Simulation summary

## Pb2SSe (P4mm)
MACE-MPA-0 (machine-learned potential) results
remark: doubtful: it includes the strain energy of another functional's geometry
relative energy vs. the P4/nmm polymorph: 3.16 meV/atom

## cubic YOF (F4̄3m)
LDA results
remark: doubtful: it includes the strain energy of another functional's geometry
relative energy vs. the P4/nmm polymorph: 18.00 meV/atom

## Cd₂SeTe (P4/nmm), starting structure Pmn2_1
MACE-MPA-0 (machine-learned potential) results
remark: doubtful: it includes the strain energy of another functional's geometry
relative energy vs. the P4/nmm polymorph: 0.020 meV/atom

## FeSe (Fm-3m)
rev-vdW-DF2 results
remark: not the ground state; doubtful
relative energy vs. the P4/nmm polymorph: 364.1 meV/atom

## WS₃ (P4/ncc)
PBE+D3(BJ) results
relative energy vs. the P4/nmm polymorph: -286.0 meV/atom

## rhombohedral LaOF
LDA (VWN) results
remark: doubtful: it includes the strain energy of another functional's geometry
relative energy vs. the P4/nmm polymorph: -1.19 meV/atom

## NaCl-type GaSb
LDA results
remark: doubtful: it includes the strain energy of another functional's geometry
relative energy vs. the P4/nmm polymorph: -118.7 meV/atom

## NiSe (F4̄3m)
LDA results
remark: doubtful: it includes the strain energy of another functional's geometry
relative energy vs. the P4/nmm polymorph: 50.63 meV/atom

## CoNi (Pm3̄m)
LDA results
remark: doubtful: it includes the strain energy of another functional's geometry
relative energy vs. the P4/nmm polymorph: 171.3 meV/atom

## BiOF (Pbcm)
SevenNet-l3i5+D3(BJ) (machine-learned potential) results
relative energy vs. the P4/nmm polymorph: -2.38 meV/atom

## InBi (Pm3̄m)
GGA-PBE results
remark: doubtful: it includes the strain energy of another functional's geometry
relative energy vs. the P4/nmm polymorph: 66.77 meV/atom

## NiFe (P4/nmm), relaxed from Cmme
EAM (force field) results
relative energy vs. the P4/nmm polymorph: 0.00 meV/atom

## CuO (Cmce)
LDA+U results
remark: doubtful: it includes the strain energy of another functional's geometry
relative energy vs. the P4/nmm polymorph: -67.95 meV/atom

## SnO (Pmn2₁)
r²SCAN results
remark: doubtful: it includes the strain energy of another functional's geometry
relative energy vs. the P4/nmm polymorph: 75.77 meV/atom

## AgI (Fm-3m)
LDA results
remark: doubtful: it includes the strain energy of another functional's geometry
relative energy vs. the P4/nmm polymorph: 44.08 meV/atom